Computed values

Within GGA-PBEsol, the band of the O-H stretch of hydrogen-bonded OH bonded to Hf and Si (one mode per cell) at the reacting site after the step O-H* + HfBr4 → O-HfBr3* + HBr on hydroxylated α-cristobalite SiO2(101) (single silanols, 4.9 OH/nm²) (1.6 nm² supercell) (remark: not checked against measurements; the product may have lower forms) is found to have an absolute IR intensity A per cell (E-field perpendicular to the surface) of 2.0 km/mol. The band of the umbrella of GeH3 bonded to Si (one mode per cell) at the reacting site after the step GeH4(g) → GeH3* + H* (at two bonded surface atoms (bare Si and bare Si)) on otherwise H-terminated Si(110) (1.3 nm² supercell) was studied in r2SCAN+rVV10 (remark: not checked against measurements; this method's intensities are noisy on Si and Ge, and weak ones by twofold or more; the product may have lower forms), where its absolute IR intensity A per cell (E-field perpendicular to the surface) equals 80 km/mol.